Relaxed structures from a DFT study of Pt at the Σ13 (510)[001] symmetric tilt grain boundary in bcc Mo

They can include metastable forms and reference structures, such as a clean host or a free molecule. Learned potentials proposed many of the starting structures, and made any amorphous part.

A periodic cell (125 Mo and 1 Pt atoms), relaxed in r2SCAN with the first 18 atoms held:
126
Lattice="4.7262 8.0329 0 -4.7262 8.0329 0 0 0 26.3832" pbc="T T T"
Mo -3.151 6.823 0
Mo 0 6.823 0
Mo 3.151 6.823 0
Mo -3.151 9.971 0
Mo 0 9.97 0
Mo 3.151 9.97 0
Mo 0 3.778 1.269
Mo -1.575 11.81 1.269
Mo 1.575 11.81 1.269
Mo 0 0.577 1.606
Mo -1.575 8.61 1.606
Mo 1.575 8.61 1.606
Mo 0 0.577 24.777
Mo -1.575 8.61 24.777
Mo 1.575 8.61 24.777
Mo 0 3.778 25.114
Mo -1.575 11.81 25.114
Mo 1.575 11.81 25.114
Mo -1.575 5.628 2.196
Mo 1.576 5.629 2.192
Mo 0 13.662 2.194
Mo -3.15 10.494 2.982
Mo 0 10.492 2.976
Mo 3.15 10.492 2.976
Mo -3.151 7.408 3.454
Mo 0 7.408 3.456
Mo 3.151 7.409 3.456
Mo 0 4.345 4.172
Mo -1.576 12.379 4.171
Mo 1.575 12.379 4.171
Mo 0.001 1.225 4.739
Mo -1.576 9.258 4.739
Mo 1.576 9.259 4.741
Mo -1.575 6.18 5.328
Mo 1.575 6.182 5.328
Mo 0 14.214 5.327
Mo -1.576 3.084 5.992
Mo 1.574 3.088 6.009
Mo -0.001 11.117 5.991
Mo -3.152 8.031 6.593
Mo -0.002 8.031 6.596
Mo 3.15 8.03 6.597
Mo 0.001 4.945 7.206
Mo -1.579 12.978 7.205
Mo 1.574 12.973 7.203
Mo 0 1.849 7.86
Mo -1.579 9.883 7.86
Mo 1.573 9.887 7.865
Mo -1.587 6.812 8.434
Mo 1.574 6.807 8.449
Mo 0.008 14.846 8.433
Mo -1.571 3.684 9.034
Mo -0.009 11.717 9.033
Mo 1.573 3.683 9.058
Mo 0.004 8.65 9.734
Mo -3.153 8.654 9.74
Mo 3.141 8.651 9.734
Mo -3.154 5.556 10.227
Mo -0.032 5.601 10.204
Mo 3.176 5.604 10.201
Mo -0.02 2.347 10.999
Mo -1.563 10.376 10.995
Mo 1.57 10.433 11.007
Mo -1.584 7.435 11.581
Mo 1.576 7.429 11.569
Mo 0.009 15.469 11.581
Mo -1.548 4.243 11.932
Pt 1.576 4.276 11.857
Mo -0.047 12.277 11.93
Mo -3.151 9.221 13.117
Mo -3.15 6.077 13.193
Mo -0.013 6.118 13.201
Mo 3.166 6.121 13.202
Mo 0.009 9.242 13.172
Mo 3.143 9.243 13.17
Mo 1.58 4.225 14.421
Mo -1.587 4.255 14.468
Mo 0.029 12.287 14.465
Mo 1.578 7.445 14.786
Mo -1.585 7.467 14.793
Mo 0.018 15.5 14.793
Mo 0.009 2.416 15.384
Mo 1.58 10.426 15.384
Mo -1.576 10.451 15.384
Mo -3.147 5.577 16.175
Mo 0.02 5.551 16.153
Mo 3.139 5.552 16.151
Mo 0.004 8.646 16.643
Mo 3.153 8.646 16.644
Mo -3.147 8.655 16.652
Mo -1.573 3.681 17.364
Mo 1.578 3.68 17.361
Mo 0.003 11.714 17.363
Mo -1.571 6.807 17.932
Mo 1.578 6.804 17.927
Mo 0.001 14.839 17.931
Mo 0.002 1.848 18.523
Mo -1.573 9.881 18.523
Mo 1.577 9.881 18.523
Mo 0.001 4.946 19.177
Mo -1.573 12.98 19.177
Mo 1.577 12.979 19.181
Mo -3.148 8.029 19.784
Mo 0.003 8.03 19.785
Mo 3.154 8.031 19.785
Mo -1.573 3.083 20.393
Mo 1.578 3.081 20.394
Mo 0.004 11.116 20.392
Mo -1.572 6.18 21.052
Mo 1.579 6.178 21.051
Mo 0.003 14.212 21.051
Mo 0.002 1.221 21.642
Mo -1.573 9.254 21.642
Mo 1.578 9.254 21.641
Mo 0.002 4.346 22.211
Mo -1.573 12.379 22.21
Mo 1.577 12.378 22.211
Mo -3.149 7.41 22.927
Mo 0.001 7.409 22.927
Mo 3.152 7.409 22.927
Mo -3.149 10.492 23.407
Mo 0.002 10.492 23.406
Mo 3.153 10.491 23.406
Mo -1.575 5.63 24.189
Mo 1.576 5.63 24.189
Mo 0 13.663 24.189

A periodic cell (125 Mo and 1 Pt atoms), relaxed in r2SCAN with the first 18 atoms held:
126
Lattice="4.7262 8.0329 0 -4.7262 8.0329 0 0 0 26.3832" pbc="T T T"
Mo -3.151 6.823 0
Mo 0 6.823 0
Mo 3.151 6.823 0
Mo -3.151 9.971 0
Mo 0 9.97 0
Mo 3.151 9.97 0
Mo 0 3.778 1.269
Mo -1.575 11.81 1.269
Mo 1.575 11.81 1.269
Mo 0 0.577 1.606
Mo -1.575 8.61 1.606
Mo 1.575 8.61 1.606
Mo 0 0.577 24.777
Mo -1.575 8.61 24.777
Mo 1.575 8.61 24.777
Mo 0 3.778 25.114
Mo -1.575 11.81 25.114
Mo 1.575 11.81 25.114
Mo -1.576 5.628 2.192
Mo 1.575 5.628 2.192
Mo -0.001 13.66 2.195
Mo -3.152 10.491 2.978
Mo -0.001 10.489 2.977
Mo 3.15 10.491 2.978
Mo -3.152 7.404 3.45
Mo -0.001 7.404 3.455
Mo 3.151 7.405 3.45
Mo -0.001 4.339 4.173
Mo -1.576 12.373 4.173
Mo 1.575 12.373 4.173
Mo -0.001 1.22 4.746
Mo -1.576 9.249 4.737
Mo 1.574 9.25 4.737
Mo -1.576 6.169 5.331
Mo 1.573 6.17 5.33
Mo -0.001 14.204 5.328
Mo -1.579 3.076 5.997
Mo 1.574 3.076 5.997
Mo -0.002 11.106 5.998
Mo -3.154 8.016 6.577
Mo -0.002 8.025 6.591
Mo 3.149 8.014 6.577
Mo -0.002 4.937 7.207
Mo -1.577 12.966 7.203
Mo 1.572 12.967 7.203
Mo -0.003 1.843 7.86
Mo -1.579 9.873 7.857
Mo 1.572 9.874 7.857
Mo -1.573 6.792 8.436
Mo 1.567 6.793 8.436
Mo -0.003 14.825 8.441
Mo -1.574 3.669 9.045
Mo 1.568 3.67 9.044
Mo -0.003 11.704 9.038
Mo -3.133 8.61 9.655
Mo 3.127 8.609 9.654
Mo -0.003 8.661 9.737
Mo -3.158 5.561 10.226
Mo -0.004 5.608 10.196
Mo 3.147 5.561 10.226
Mo -1.632 10.411 11.003
Mo 1.619 10.411 11.002
Pt -0.008 2.153 11.182
Mo -1.583 7.469 11.579
Mo 1.583 7.469 11.579
Mo 0.001 15.521 11.572
Mo -1.534 4.262 11.891
Mo 1.512 4.259 11.894
Mo -0.01 12.265 11.922
Mo -3.158 6.119 13.184
Mo 0.003 6.114 13.178
Mo 3.164 6.121 13.183
Mo 0.003 9.251 13.213
Mo -3.151 9.287 13.357
Mo 3.157 9.288 13.361
Mo -1.587 4.287 14.416
Mo 1.614 4.286 14.415
Mo 0.013 12.312 14.447
Mo -1.564 7.463 14.801
Mo 1.579 7.462 14.802
Mo 0.007 15.501 14.813
Mo 0.01 2.438 15.391
Mo -1.566 10.452 15.391
Mo 1.585 10.452 15.392
Mo -3.144 5.583 16.165
Mo 0.008 5.574 16.153
Mo 3.159 5.582 16.164
Mo 0.007 8.661 16.65
Mo -3.144 8.665 16.656
Mo 3.157 8.665 16.657
Mo -1.568 3.693 17.352
Mo 1.581 3.693 17.352
Mo 0.006 11.725 17.361
Mo -1.569 6.813 17.932
Mo 1.579 6.812 17.932
Mo 0.005 14.849 17.935
Mo 0.005 1.857 18.528
Mo -1.57 9.888 18.525
Mo 1.58 9.889 18.526
Mo 0.005 4.953 19.179
Mo -1.57 12.984 19.179
Mo 1.58 12.984 19.179
Mo -3.146 8.036 19.791
Mo 0.005 8.036 19.787
Mo 3.155 8.036 19.791
Mo -1.57 3.089 20.392
Mo 1.58 3.089 20.392
Mo 0.005 11.121 20.395
Mo -1.571 6.184 21.053
Mo 1.579 6.184 21.053
Mo 0.005 14.218 21.054
Mo 0.004 1.225 21.644
Mo -1.572 9.258 21.643
Mo 1.579 9.258 21.643
Mo 0.004 4.348 22.212
Mo -1.572 12.382 22.21
Mo 1.579 12.382 22.211
Mo -3.148 7.411 22.93
Mo 0.003 7.411 22.928
Mo 3.154 7.411 22.93
Mo -3.148 10.494 23.406
Mo 0.003 10.494 23.408
Mo 3.153 10.495 23.406
Mo -1.574 5.63 24.19
Mo 1.577 5.63 24.19
Mo 0.002 13.664 24.19

A periodic cell (125 Mo and 1 Pt atoms), relaxed in r2SCAN with the first 18 atoms held:
126
Lattice="4.7262 8.0329 0 -4.7262 8.0329 0 0 0 26.3832" pbc="T T T"
Mo -3.151 6.823 0
Mo 0 6.823 0
Mo 3.151 6.823 0
Mo -3.151 9.971 0
Mo 0 9.97 0
Mo 3.151 9.97 0
Mo 0 3.778 1.269
Mo -1.575 11.81 1.269
Mo 1.575 11.81 1.269
Mo 0 0.577 1.606
Mo -1.575 8.61 1.606
Mo 1.575 8.61 1.606
Mo 0 0.577 24.777
Mo -1.575 8.61 24.777
Mo 1.575 8.61 24.777
Mo 0 3.778 25.114
Mo -1.575 11.81 25.114
Mo 1.575 11.81 25.114
Mo -1.575 5.63 2.189
Mo 1.575 5.63 2.189
Mo 0 13.662 2.19
Mo -3.151 10.491 2.974
Mo 0 10.491 2.975
Mo 3.151 10.492 2.975
Mo -3.151 7.408 3.451
Mo 0 7.408 3.452
Mo 3.15 7.408 3.451
Mo -0.001 4.347 4.168
Mo -1.576 12.379 4.168
Mo 1.575 12.378 4.168
Mo -0.001 1.222 4.735
Mo -1.575 9.255 4.735
Mo 1.575 9.256 4.738
Mo -1.576 6.179 5.325
Mo 1.574 6.181 5.326
Mo -0.002 14.212 5.326
Mo -1.578 3.085 5.986
Mo 1.573 3.085 5.982
Mo -0.002 11.118 5.985
Mo -3.153 8.03 6.588
Mo -0.001 8.03 6.589
Mo 3.148 8.03 6.589
Mo -0.001 4.947 7.199
Mo -1.579 12.98 7.199
Mo 1.573 12.979 7.198
Mo -0.006 1.854 7.846
Mo -1.575 9.888 7.846
Mo 1.572 9.883 7.858
Mo -1.576 6.807 8.443
Mo 1.572 6.807 8.449
Mo -0.005 14.84 8.444
Mo -1.585 3.693 9.013
Mo 1.572 3.684 9.016
Mo 0.003 11.726 9.012
Mo -3.154 8.642 9.692
Mo 0 8.657 9.725
Mo 3.145 8.657 9.726
Mo -3.155 5.574 10.214
Mo -0.001 5.561 10.216
Mo 3.142 5.561 10.216
Mo -0.006 2.389 10.957
Mo -1.583 10.422 10.958
Mo 1.569 10.438 10.99
Mo -1.575 7.474 11.572
Mo 1.576 7.463 11.592
Mo 0 15.507 11.573
Mo -1.582 4.253 11.926
Mo 1.564 4.254 11.934
Mo -0.013 12.285 11.923
Mo -3.149 6.14 13.193
Mo -0.003 6.106 13.192
Mo 3.159 6.104 13.192
Mo -0.071 9.263 13.189
Mo 3.222 9.261 13.193
Pt -3.143 9.543 13.191
Mo -1.559 4.252 14.461
Mo 1.587 4.254 14.452
Mo 0.008 12.284 14.46
Mo -1.57 7.474 14.811
Mo 1.582 7.463 14.791
Mo 0.005 15.507 14.811
Mo 0.01 2.389 15.425
Mo -1.568 10.42 15.425
Mo 1.583 10.438 15.394
Mo -3.144 5.572 16.169
Mo 0.01 5.561 16.168
Mo 3.153 5.561 16.168
Mo -3.146 8.64 16.691
Mo 0.008 8.655 16.658
Mo 3.153 8.656 16.658
Mo -1.576 3.693 17.372
Mo 1.581 3.683 17.369
Mo 0.012 11.725 17.372
Mo -1.569 6.808 17.941
Mo 1.58 6.808 17.935
Mo 0.003 14.841 17.942
Mo 0.001 1.855 18.538
Mo -1.568 9.888 18.538
Mo 1.58 9.884 18.526
Mo 0.005 4.947 19.184
Mo -1.573 12.98 19.184
Mo 1.579 12.979 19.185
Mo -3.147 8.029 19.795
Mo 0.005 8.03 19.794
Mo 3.154 8.03 19.795
Mo -1.571 3.084 20.399
Mo 1.58 3.085 20.402
Mo 0.005 11.117 20.399
Mo -1.571 6.178 21.058
Mo 1.58 6.18 21.058
Mo 0.004 14.211 21.059
Mo 0.003 1.221 21.648
Mo -1.571 9.253 21.648
Mo 1.579 9.254 21.646
Mo 0.004 4.347 22.215
Mo -1.572 12.379 22.215
Mo 1.579 12.379 22.215
Mo -3.148 7.408 22.933
Mo 0.003 7.409 22.932
Mo 3.153 7.409 22.932
Mo -3.148 10.492 23.41
Mo 0.003 10.491 23.408
Mo 3.154 10.492 23.409
Mo -1.574 5.63 24.195
Mo 1.577 5.63 24.195
Mo 0.002 13.663 24.194

A periodic cell (125 Mo and 1 Pt atoms), relaxed in r2SCAN with the first 18 atoms held:
126
Lattice="4.7262 8.0329 0 -4.7262 8.0329 0 0 0 26.3832" pbc="T T T"
Mo -3.151 6.823 0
Mo 0 6.823 0
Mo 3.151 6.823 0
Mo -3.151 9.971 0
Mo 0 9.97 0
Mo 3.151 9.97 0
Mo 0 3.778 1.269
Mo -1.575 11.81 1.269
Mo 1.575 11.81 1.269
Mo 0 0.577 1.606
Mo -1.575 8.61 1.606
Mo 1.575 8.61 1.606
Mo 0 0.577 24.777
Mo -1.575 8.61 24.777
Mo 1.575 8.61 24.777
Mo 0 3.778 25.114
Mo -1.575 11.81 25.114
Mo 1.575 11.81 25.114
Mo -1.574 5.63 2.197
Mo 1.575 5.631 2.197
Mo 0 13.664 2.195
Mo -3.152 10.495 2.98
Mo 0 10.494 2.978
Mo 3.151 10.495 2.979
Mo -3.15 7.41 3.459
Mo 0 7.41 3.456
Mo 3.151 7.41 3.459
Mo 0 4.348 4.182
Mo -1.576 12.382 4.173
Mo 1.575 12.381 4.173
Mo -0.001 1.225 4.741
Mo -1.576 9.259 4.744
Mo 1.576 9.259 4.744
Mo -1.576 6.183 5.335
Mo 1.573 6.183 5.335
Mo -0.001 14.218 5.333
Mo -1.576 3.089 5.997
Mo 1.572 3.088 5.997
Mo -0.002 11.123 5.993
Mo -3.151 8.034 6.598
Mo -0.002 8.035 6.601
Mo 3.148 8.035 6.598
Mo -0.002 4.959 7.234
Mo -1.578 12.983 7.206
Mo 1.575 12.983 7.206
Mo -0.003 1.853 7.86
Mo -1.577 9.885 7.862
Mo 1.571 9.885 7.862
Mo -1.574 6.808 8.46
Mo 1.569 6.808 8.459
Mo -0.003 14.839 8.454
Mo -1.579 3.697 9.032
Mo 1.573 3.697 9.032
Mo -0.003 11.728 9.027
Mo -0.003 8.648 9.739
Mo -3.161 8.666 9.723
Mo 3.156 8.668 9.723
Mo -3.152 5.578 10.223
Mo 3.143 5.579 10.222
Mo -0.004 5.583 10.305
Mo -0.005 2.402 10.997
Mo -1.57 10.431 10.983
Mo 1.557 10.432 10.984
Mo -1.619 7.498 11.573
Mo 1.617 7.498 11.569
Mo -0.001 15.493 11.59
Mo -1.613 4.209 11.92
Mo 1.598 4.209 11.916
Mo -0.01 12.286 11.931
Mo -3.141 6.097 13.192
Pt 0.002 6.084 13.192
Mo 3.142 6.097 13.192
Mo -3.159 9.242 13.192
Mo 0 9.157 13.189
Mo 3.159 9.241 13.192
Mo -1.594 4.209 14.468
Mo 1.614 4.211 14.466
Mo 0.012 12.285 14.452
Mo -1.614 7.498 14.814
Mo 1.623 7.5 14.812
Mo 0.005 15.493 14.794
Mo 0.007 2.401 15.386
Mo -1.557 10.432 15.399
Mo 1.571 10.431 15.402
Mo 0.006 5.584 16.08
Mo -3.142 5.578 16.162
Mo 3.153 5.578 16.161
Mo 0.004 8.648 16.644
Mo -3.154 8.665 16.66
Mo 3.163 8.666 16.661
Mo -1.571 3.697 17.353
Mo 1.58 3.697 17.352
Mo 0.004 11.727 17.357
Mo -1.568 6.81 17.925
Mo 1.575 6.81 17.925
Mo 0.004 14.84 17.93
Mo 0.004 1.854 18.523
Mo -1.571 9.886 18.521
Mo 1.578 9.886 18.522
Mo 0.003 4.96 19.149
Mo -1.573 12.984 19.177
Mo 1.58 12.984 19.178
Mo -3.145 8.035 19.785
Mo 0.004 8.036 19.783
Mo 3.153 8.034 19.786
Mo -1.57 3.088 20.387
Mo 1.577 3.088 20.387
Mo 0.004 11.123 20.392
Mo -1.571 6.183 21.049
Mo 1.578 6.183 21.049
Mo 0.003 14.217 21.051
Mo 0.003 1.224 21.642
Mo -1.573 9.258 21.639
Mo 1.579 9.258 21.639
Mo 0.003 4.349 22.201
Mo -1.572 12.382 22.21
Mo 1.578 12.382 22.21
Mo -3.148 7.411 22.925
Mo 0.002 7.41 22.927
Mo 3.152 7.411 22.925
Mo -3.15 10.495 23.404
Mo 0.002 10.494 23.405
Mo 3.154 10.495 23.404
Mo -1.573 5.631 24.187
Mo 1.577 5.631 24.186
Mo 0.001 13.664 24.188

A periodic cell (126 Mo and 1 Pt atoms), relaxed in r2SCAN with the first 18 atoms held:
127
Lattice="4.7262 8.0329 0 -4.7262 8.0329 0 0 0 26.3832" pbc="T T T"
Mo -3.151 6.823 0
Mo 0 6.823 0
Mo 3.151 6.823 0
Mo -3.151 9.971 0
Mo 0 9.97 0
Mo 3.151 9.97 0
Mo 0 3.778 1.269
Mo -1.575 11.81 1.269
Mo 1.575 11.81 1.269
Mo 0 0.577 1.606
Mo -1.575 8.61 1.606
Mo 1.575 8.61 1.606
Mo 0 0.577 24.777
Mo -1.575 8.61 24.777
Mo 1.575 8.61 24.777
Mo 0 3.778 25.114
Mo -1.575 11.81 25.114
Mo 1.575 11.81 25.114
Mo -1.576 5.632 2.163
Mo 1.574 5.632 2.164
Mo -0.001 13.664 2.169
Mo -3.151 10.491 2.954
Mo -0.001 10.492 2.956
Mo 3.149 10.492 2.954
Mo -3.151 7.407 3.421
Mo -0.001 7.408 3.422
Mo 3.149 7.408 3.422
Mo -0.001 4.354 4.139
Mo -1.577 12.386 4.138
Mo 1.573 12.385 4.138
Mo -0.002 1.218 4.687
Mo -1.577 9.257 4.7
Mo 1.572 9.257 4.7
Mo -1.578 6.185 5.283
Mo 1.573 6.185 5.283
Mo -0.002 14.215 5.291
Mo -1.582 3.093 5.935
Mo 1.575 3.093 5.934
Mo -0.004 11.124 5.944
Mo -3.152 8.034 6.537
Mo -0.003 8.032 6.541
Mo 3.146 8.034 6.538
Mo -0.005 4.957 7.152
Mo -1.577 12.992 7.16
Mo 1.567 12.992 7.16
Mo -0.006 1.844 7.723
Mo -1.577 9.889 7.775
Mo 1.567 9.89 7.775
Mo -1.583 6.81 8.384
Mo 1.572 6.811 8.386
Mo -0.005 14.845 8.395
Mo -1.588 3.712 8.941
Mo 1.576 3.712 8.939
Mo -0.005 11.737 8.97
Mo -3.145 8.659 9.638
Mo -0.006 8.651 9.645
Mo 3.135 8.659 9.64
Mo -3.176 5.594 10.188
Mo -0.007 5.59 10.176
Mo 3.162 5.594 10.186
Mo -0.008 2.45 10.628
Mo -1.553 10.456 10.857
Mo 1.537 10.457 10.858
Mo -1.558 7.43 11.506
Mo 1.548 7.43 11.506
Mo -0.005 15.546 11.519
Mo -1.61 4.271 11.892
Mo 1.586 4.273 11.888
Mo -0.014 12.304 11.932
Pt -0.003 2.4 13.191
Mo -0.003 6.108 13.193
Mo -3.158 6.158 13.193
Mo 3.152 6.156 13.193
Mo -2.506 9.335 13.192
Mo -0.004 9.347 13.193
Mo 2.501 9.332 13.193
Mo -1.594 4.272 14.496
Mo 1.601 4.27 14.493
Mo 0.006 12.305 14.455
Mo -1.553 7.43 14.878
Mo 1.553 7.429 14.877
Mo -0.001 15.543 14.866
Mo -1.543 10.458 15.527
Mo 1.548 10.455 15.527
Mo 0.001 2.449 15.755
Mo -3.167 5.593 16.198
Mo 0.001 5.59 16.208
Mo 3.169 5.593 16.197
Mo -3.139 8.658 16.745
Mo 0.001 8.65 16.739
Mo 3.141 8.657 16.744
Mo -1.58 3.712 17.445
Mo 1.582 3.712 17.444
Mo 0.001 11.737 17.415
Mo -1.578 6.811 18
Mo 1.578 6.811 17.999
Mo 0.001 14.846 17.99
Mo -1.572 9.889 18.609
Mo 1.572 9.889 18.609
Mo 0 1.845 18.661
Mo 0 4.957 19.232
Mo -1.572 12.992 19.224
Mo 1.573 12.992 19.224
Mo -3.148 8.034 19.846
Mo 0.001 8.033 19.843
Mo 3.15 8.034 19.846
Mo -1.577 3.093 20.449
Mo 1.58 3.092 20.449
Mo 0.001 11.125 20.44
Mo -1.574 6.184 21.102
Mo 1.577 6.184 21.102
Mo 0.002 14.214 21.094
Mo 0.001 1.218 21.697
Mo -1.574 9.256 21.683
Mo 1.576 9.256 21.683
Mo 0.002 4.353 22.245
Mo -1.573 12.386 22.245
Mo 1.577 12.385 22.245
Mo -3.149 7.407 22.962
Mo 0.001 7.409 22.963
Mo 3.151 7.409 22.961
Mo -3.148 10.492 23.429
Mo 0.001 10.493 23.427
Mo 3.152 10.492 23.429
Mo -1.575 5.632 24.221
Mo 1.576 5.632 24.22
Mo 0 13.664 24.217

A periodic cell (126 Mo and 1 Pt atoms), relaxed in r2SCAN with the first 18 atoms held:
127
Lattice="4.7262 8.0329 0 -4.7262 8.0329 0 0 0 26.3832" pbc="T T T"
Mo -3.151 6.823 0
Mo 0 6.823 0
Mo 3.151 6.823 0
Mo -3.151 9.971 0
Mo 0 9.97 0
Mo 3.151 9.97 0
Mo 0 3.778 1.269
Mo -1.575 11.81 1.269
Mo 1.575 11.81 1.269
Mo 0 0.577 1.606
Mo -1.575 8.61 1.606
Mo 1.575 8.61 1.606
Mo 0 0.577 24.777
Mo -1.575 8.61 24.777
Mo 1.575 8.61 24.777
Mo 0 3.778 25.114
Mo -1.575 11.81 25.114
Mo 1.575 11.81 25.114
Mo -1.576 5.632 2.17
Mo 1.574 5.633 2.17
Mo -0.001 13.663 2.173
Mo -3.151 10.491 2.959
Mo -0.001 10.491 2.963
Mo 3.15 10.491 2.959
Mo -3.15 7.407 3.429
Mo 0 7.408 3.43
Mo 3.149 7.407 3.43
Mo -0.001 4.35 4.144
Mo -1.576 12.38 4.142
Mo 1.575 12.38 4.142
Mo -0.001 1.218 4.701
Mo -1.575 9.256 4.712
Mo 1.573 9.257 4.713
Mo -1.577 6.183 5.294
Mo 1.575 6.183 5.294
Mo -0.001 14.213 5.296
Mo -1.579 3.087 5.946
Mo 1.577 3.087 5.945
Mo -0.001 11.122 5.957
Mo -3.149 8.034 6.553
Mo -0.001 8.036 6.556
Mo 3.147 8.035 6.553
Mo -0.002 4.957 7.162
Mo -1.576 12.985 7.155
Mo 1.573 12.985 7.155
Mo -0.003 1.843 7.761
Mo -1.576 9.883 7.812
Mo 1.571 9.883 7.812
Mo -1.576 6.814 8.403
Mo 1.571 6.814 8.403
Mo -0.002 14.844 8.397
Mo -1.58 3.694 8.945
Mo 1.575 3.694 8.943
Mo -0.002 11.72 8.98
Mo -0.003 8.645 9.7
Mo -3.142 8.654 9.678
Mo 3.138 8.654 9.68
Mo -3.177 5.6 10.155
Mo -0.003 5.581 10.186
Mo 3.172 5.601 10.154
Mo -0.004 2.394 10.724
Mo -1.566 10.431 10.929
Mo 1.558 10.431 10.93
Mo -1.565 7.437 11.569
Mo 1.563 7.437 11.568
Mo -0.001 15.484 11.551
Mo -1.713 4.336 11.808
Mo 1.702 4.339 11.803
Mo -0.008 12.27 11.91
Pt -0.001 3.046 13.191
Mo -0.001 6.04 13.192
Mo -3.177 6.076 13.191
Mo 3.178 6.075 13.191
Mo -3.027 9.125 13.218
Mo 3.019 9.127 13.2
Mo -0.004 9.261 13.185
Mo 0.006 12.27 14.47
Mo -1.703 4.339 14.578
Mo 1.71 4.338 14.573
Mo -1.562 7.435 14.817
Mo 1.567 7.436 14.815
Mo 0.003 15.486 14.831
Mo -1.559 10.431 15.449
Mo 1.565 10.43 15.452
Mo 0.003 2.393 15.657
Mo -3.173 5.599 16.229
Mo 0.002 5.58 16.197
Mo 3.177 5.598 16.227
Mo 0.002 8.643 16.683
Mo -3.137 8.652 16.705
Mo 3.142 8.652 16.704
Mo -1.576 3.693 17.439
Mo 1.58 3.693 17.437
Mo 0.002 11.719 17.402
Mo -1.572 6.815 17.982
Mo 1.575 6.814 17.98
Mo 0.002 14.845 17.986
Mo 0.001 1.843 18.62
Mo -1.572 9.883 18.57
Mo 1.575 9.884 18.57
Mo 0.002 4.957 19.221
Mo -1.573 12.985 19.227
Mo 1.576 12.985 19.227
Mo -3.146 8.035 19.83
Mo 0.002 8.036 19.826
Mo 3.15 8.034 19.83
Mo -1.576 3.087 20.438
Mo 1.58 3.087 20.438
Mo 0.003 11.122 20.427
Mo -1.574 6.183 21.089
Mo 1.578 6.183 21.089
Mo 0.002 14.212 21.087
Mo 0.002 1.216 21.681
Mo -1.572 9.255 21.669
Mo 1.575 9.256 21.67
Mo 0.001 4.349 22.238
Mo -1.573 12.379 22.241
Mo 1.577 12.38 22.241
Mo -3.148 7.408 22.954
Mo 0.002 7.409 22.953
Mo 3.151 7.408 22.953
Mo -3.149 10.491 23.424
Mo 0.001 10.491 23.42
Mo 3.152 10.491 23.424
Mo -1.574 5.632 24.212
Mo 1.575 5.633 24.214
Mo 0.001 13.664 24.21

A slab (125 Mo and 1 Pt atoms), relaxed in r2SCAN with the first 18 atoms held:
126
Lattice="4.7262 8.0329 0 -4.7262 8.0329 0 0 0 38.15" pbc="T T F"
Mo -0.001 0.581 16.855
Mo -1.576 8.614 16.855
Mo 1.574 8.614 16.855
Mo -0.001 3.778 17.191
Mo -1.576 11.811 17.191
Mo 1.574 11.811 17.191
Mo -3.152 6.834 18.464
Mo -0.001 6.834 18.464
Mo 3.15 6.834 18.464
Mo -3.152 9.975 18.459
Mo -0.001 9.975 18.459
Mo 3.15 9.975 18.459
Mo -0.001 3.777 19.731
Mo -1.576 11.81 19.731
Mo 1.574 11.81 19.731
Mo -0.001 0.579 20.065
Mo -1.576 8.612 20.065
Mo 1.574 8.612 20.065
Mo -1.576 4.216 6.505
Mo 1.575 4.22 6.505
Mo -0.001 12.25 6.505
Mo -1.573 7.398 7.108
Mo 1.575 7.388 7.107
Mo -0.004 15.43 7.108
Mo -0.001 2.526 7.527
Mo -1.576 10.559 7.527
Mo 1.575 10.56 7.526
Mo -3.151 5.577 8.117
Mo -0.001 5.577 8.119
Mo 3.151 5.577 8.119
Mo -3.151 8.632 8.733
Mo -0.001 8.632 8.733
Mo 3.15 8.632 8.733
Mo -1.576 3.69 9.407
Mo 1.575 3.689 9.407
Mo 0 11.722 9.407
Mo -1.576 6.793 10.054
Mo 1.575 6.793 10.054
Mo -0.001 14.826 10.054
Mo -0.001 1.839 10.616
Mo -1.576 9.872 10.616
Mo 1.575 9.872 10.616
Mo -0.001 4.946 11.226
Mo -1.576 12.979 11.226
Mo 1.575 12.979 11.225
Mo -3.151 8.028 11.87
Mo -0.001 8.027 11.87
Mo 3.15 8.027 11.87
Mo -1.576 3.086 12.464
Mo 1.575 3.087 12.464
Mo -0.001 11.12 12.464
Mo -1.576 6.179 13.14
Mo 1.575 6.179 13.14
Mo -0.001 14.212 13.14
Mo -0.001 1.227 13.719
Mo -1.576 9.26 13.719
Mo 1.575 9.26 13.719
Mo -0.001 4.349 14.279
Mo -1.576 12.382 14.279
Mo 1.575 12.382 14.279
Mo -3.152 7.411 15.007
Mo -0.001 7.412 15.007
Mo 3.15 7.412 15.007
Mo -3.152 10.495 15.479
Mo -0.001 10.495 15.478
Mo 3.15 10.495 15.478
Mo -1.576 5.631 16.269
Mo 1.575 5.632 16.269
Mo -0.001 13.665 16.268
Mo -1.576 5.631 20.655
Mo 1.574 5.63 20.654
Mo -0.002 13.664 20.655
Mo -3.152 10.497 21.434
Mo -0.002 10.497 21.438
Mo 3.15 10.498 21.438
Mo -3.152 7.411 21.915
Mo -0.002 7.411 21.909
Mo 3.15 7.412 21.909
Mo -0.002 4.351 22.642
Mo -1.578 12.383 22.642
Mo 1.574 12.381 22.636
Mo -0.001 1.227 23.199
Mo -1.578 9.26 23.199
Mo 1.574 9.26 23.195
Mo -1.579 6.185 23.795
Mo 1.573 6.186 23.794
Mo 0 14.218 23.795
Mo -1.577 3.096 24.462
Mo 1.573 3.097 24.457
Mo -0.003 11.129 24.462
Mo -0.002 8.028 25.034
Mo 3.148 8.028 25.034
Mo -3.153 8.037 25.059
Mo -0.001 4.945 25.682
Mo -1.58 12.978 25.682
Mo 1.573 12.986 25.67
Mo -0.001 1.851 26.301
Mo -1.58 9.884 26.301
Mo 1.573 9.887 26.295
Mo -1.579 6.805 26.917
Mo 1.573 6.801 26.92
Mo -0.002 14.838 26.917
Mo -1.594 3.712 27.527
Mo 1.573 3.698 27.542
Mo 0.013 11.745 27.527
Mo 3.143 8.65 28.114
Mo 0.002 8.65 28.114
Mo -3.154 8.655 28.155
Mo -3.154 5.542 28.741
Mo 0.014 5.529 28.735
Mo 3.131 5.529 28.735
Mo -0.065 2.488 29.394
Mo -1.517 10.521 29.394
Mo 1.572 10.466 29.454
Mo -1.534 7.399 30.03
Mo -0.047 15.432 30.03
Mo 1.572 7.417 30.05
Mo 1.573 4.293 30.643
Mo -1.594 4.385 30.605
Mo 0.013 12.418 30.605
Pt -3.154 9.263 31.074
Mo -0.103 9.288 31.061
Mo 3.246 9.29 31.061
Mo 0.014 6.057 31.618
Mo 3.13 6.057 31.617
Mo -3.153 6.226 31.616
